Computed values

ZnInGaO4 (R3m, #160), chromium substituting for gallium by DFT-r2SCAN → m_loc(Cr), q = 0, PAW-sphere projection 2.57 Bohr magnetons
amorphous SiO2 with a surface OH density of 4.1 nm⁻², band of the O-H stretch of OH bonded to Si (2 modes per cell) at the reacting site after the step O-H* + O-HfCl3* → (O)2HfCl2* + HCl (earlier: HfCl4 binds at O-H and loses Cl as HCl), cell area 1.5 nm² by rev-vdW-DF2 (remark: such values missed their lab check in r2SCAN+rVV10; one small patch, and a learned potential made the glass; the product may have lower forms) → intensity-weighted average harmonic wavenumber 3698 cm⁻¹